DFT results

With r2SCAN, we obtain for Mg_Ba in tetragonal perovskite BaTiO3 (remark: the perfect host is probably unstable at 0 K) a shortest Mg–O separation, defect charge +2 of 2.06 angstrom and a Mg dopant offset from the lattice site at q = +2 of 0.88 angstrom.
With r2SCAN, we obtain for Mg on Pb's site in PbZrO3 (Pbam) (on the 4g site with 4 O neighbours at a mean 2.50 Å) (remark: this charge state isn't settled) a shortest Mg–O separation, defect charge +1 of 2.03 angstrom, a Mg dopant offset from the lattice site at q = +1 of 0.56 angstrom, a shortest Mg–O separation, defect charge 0 of 2.01 angstrom, a Mg dopant offset from the lattice site at q = 0 of 0.55 angstrom, a shortest Mg–O separation, defect charge -2 of 2.02 angstrom and a Mg dopant offset from the lattice site at q = -2 of 0.56 angstrom.
Calculations on Mg on Nb's site in ferroelectric LiNbO3 (R3c) with DD-RSH-CAM yield a shortest Mg–O separation, defect charge +2 of 1.86 angstrom, a Mg dopant offset from the lattice site at q = +2 of 0.80 angstrom, a shortest Mg–O separation, defect charge +1 of 1.90 angstrom, a Mg dopant offset from the lattice site at q = +1 of 0.60 angstrom, a shortest Mg–O separation, defect charge 0 of 1.91 angstrom and a Mg dopant offset from the lattice site at q = 0 of 0.53 angstrom.
Calculations on Mg on Zr's site in HfZrO4 (P21) (an ordered alloy) with r2SCAN yield a shortest Mg–O separation, defect charge 0 of 1.97 angstrom and a Mg dopant offset from the lattice site at q = 0 of 0.31 angstrom.
With DD-RSH-CAM, we obtain for Mg_Be in α-BeO (remark: this charge state isn't settled) a shortest Mg–O separation, defect charge +2 of 1.81 angstrom, a Mg dopant offset from the lattice site at q = +2 of 0.61 angstrom, a shortest Mg–O separation, defect charge +1 of 1.86 angstrom, a Mg dopant offset from the lattice site at q = +1 of 0.07 angstrom, a shortest Mg–O separation, defect charge 0 of 1.85 angstrom and a Mg dopant offset from the lattice site at q = 0 of 0.05 angstrom.
Calculations on interstitial Mg in Si2ON2 (Cmc21) with HSE06 yield a shortest Mg–O separation, defect charge +2 of 2.14 angstrom and a shortest Mg–O separation, defect charge 0 of 1.91 angstrom.
Calculations on interstitial Mg in ZrO2 (P42/nmc) with HSE06 yield a shortest Mg–O separation, defect charge +2 of 1.98 angstrom and a shortest Mg–O separation, defect charge +1 of 1.97 angstrom.
With HSE06, we obtain for Mg_i in tetragonal GeO2 a shortest Mg–O separation, defect charge +2 of 1.83 angstrom.